DFT results

Task: estimate the r2SCAN+rVV10 result for the etch step (*O)3Si(OSi(CH3)3) + HF(g) + H2O(g) → (*O)2SiF(OSi(CH3)3) + *OH + H2O(g) (HF breaking the Si-O back bond, with H2O as the proton's relay) on amorphous SiO2 terminated by -OSi(CH₃)₃ at 2.1 nm⁻² and -OH at 2.1 nm⁻² (at the Si that starts bonded to O at 1.59, O at 1.61, O at 1.65 and O at 1.65 Å, whose 1.61 Å bond breaks, 1.45 nm² cell) (remark: one patch of a glass that a learned potential made; one site of one small amorphous model).
Answer: change in perpendicular dipole moment per cell from the starting surface to the end of the step (positive towards the vacuum, any evolved gas removed) 0.09 e Å

Task: estimate the r2SCAN+rVV10 result for the etch step CF3I(g) → CF3 (on 1 O) + I (on 1 Al), with the surface's O-Al and O-Al formed (CF3I breaking its C-I bond) on adsorbate-free α-Al2O3(0001) (1.37 nm² cell) (remark: the saddle may be that of another motion).
Answer: dipole change Δμ per cell along the outward surface normal (TS minus starting surface) 0.07 e Å

Q: What does r2SCAN+rVV10 give for the etch step (*Si)(*SiH)2SiH + H2O(g) → (*SiH)2SiH(OH) + *SiH (H2O breaking the Si-Si back bond) on Si(110) with a monolayer of H (one on each outermost Si atom) (1.25 nm² cell) (remark: the product has a lower form)?
A: The Δμz per cell (surface with adsorbed products − initial surface, z pointing out of the surface) is -0.06 e Å.

Q: What does r2SCAN+rVV10 give for the reaction SiH4(g) → SiH3* + H* (dissociative adsorption) at the two atoms of one dimer (bare As and bare As) on clean AlAs(001) c(4×4)β (the dimer is the middle one of its block, 1.28 nm² cell)?
A: The outward dipole change Δμ per cell (TS − initial surface) is 0.13 e Å, the net Hirshfeld charge on the reacting Si centre at the saddle point is 0.23 e and the net Hirshfeld charge on the reacting H centre at the saddle point is -0.09 e.

Task: estimate the r2SCAN+rVV10 result for the reaction I* + H* → HI(g) (recombinative desorption) at neighbouring atoms of two dimers in one row (Si-I and Ge-H) on otherwise H-covered Si(001)-2×1 (2.36 nm² cell).
Answer: net change over the step in the simulation cell's out-of-plane dipole (positive outwards, initial surface to final surface, any gas-phase product removed) 0.10 e Å

Q: What does r2SCAN+rVV10 give for the etch step H(g) → H (on the site's own Si), with the surface's N-Si parted (the first reaction of H• near the Si-N back bond (to *NH) of (*N)2(*NH)SiF) on β-Si3N4(0001) slab covered with 6.0 F/nm² and 6.0 NH/nm² (1.50 nm² cell) (remark: the saddle may be that of another motion)?
A: The dipole change Δμ per cell along the outward surface normal (TS minus starting surface) is -0.25 e Å.

Task: estimate the r2SCAN+rVV10 result for the etch step (*C)2(*CH)CH + CH3(g) → (*C)2(*CH)C• + CH4(g) (CH3• taking H) on diamond(100)-(2×1), with one H on each dimer atom (1.01 nm² cell).
Answer: dipole change Δμ per cell along the outward surface normal (TS minus starting surface) -0.09 e Å and change in perpendicular dipole moment per cell from the starting surface to the end of the step (positive towards the vacuum, any evolved gas removed) -0.08 e Å